First-principles data

VSb2F8 (C2/c) was studied in r2SCAN+U, where its site moments (V) equals 2.27 μB.